DFT results

crystal	symmetry	case	theory	result
Ti$_2$Ge$_5$C$_7$	R3m	-2.4% biaxial strain in the (0001) plane	PBEsol+DMFT	largest lasting moment of a d shell in the paramagnet 0.000 μB; largest instantaneous moment of a d shell 1.464 μB
TiNa$_2$TeO$_6$	R3	-2.4% biaxial strain in the (0001) plane	PBEsol+DMFT	largest lasting moment of a d shell in the paramagnet 0.038 μB; largest instantaneous moment of a d shell 1.156 μB
ordered NiTe$_{0.25}$S$_{0.75}$	Pm	-0.75% uniaxial strain along [100]	PBEsol+DMFT	largest lasting moment of a d shell in the paramagnet 0.115 μB; largest instantaneous moment of a d shell 1.087 μB; mass enhancement of the quasiparticles 1.329
MoV$_4$C$_4$	I4/m	-	PBEsol+DMFT	largest lasting moment of a d shell in the paramagnet 0.103 μB; largest instantaneous moment of a d shell 1.737 μB; mass enhancement of the quasiparticles 1.162